First-principles data

r2SCAN+rVV10 run on hydroxylated (101) face of α-cristobalite SiO2 with 4.9 OH nm⁻² present as single silanols, band of the twist of CH2 bonded to two C (mixed with the bend of CH bonded to two C and Ir; wag of CH2 bonded to two C; 5 modes per cell) at the reacting site after the step O-H* + Ir(EtCp)(cod) → O-Ir(cod)* + EtCpH (cod = 1,5-cyclooctadiene), lateral cell size 1.6 nm² (remark: the product may have lower forms) finished: contribution of the assigned motion to the band = 44 %
r2SCAN+rVV10 run on (0001) face of beta-Si3N4 carrying 6.0 NH2 sites and 6.0 NH sites per nm², band of the rock of NH2 bonded to Si (mixed with the twist of NH2 bonded to Hf and Si; the higher in wavenumber of 2 such; one mode per cell) at the reacting site after the step N-H* + N-Hf(NH2)3* → (N)2Hf(NH2)2* + NH3 (earlier: HfCl4 binds at N-H and loses Cl as HCl, then NH3 replaces the grafted group's Cl with NH2, releasing HCl (three times)), lateral cell size 1.5 nm² (remark: the product may have lower forms) finished: contribution of the assigned motion to the band = 59 %